Simulation summary

We ran DFT-r2SCAN on Sc4MgIn5 (#123) and found that its average interband dielectric loss factor ε″ over the 800–2500 nm band is 32.
We ran r2SCAN+rVV10 on BaSr2Ir (#63) and found that its average interband dielectric loss factor ε″ over the 800–2500 nm band is 19.
When Sc5Ni4Si6 (#71) is calculated with DFT-r2SCAN, the average interband dielectric loss factor ε″ over the 800–2500 nm band is 27.
We ran DFT-r2SCAN on SrMnCuAs2 (#119) and found that its average interband dielectric loss factor ε″ over the 800–2500 nm band is 11.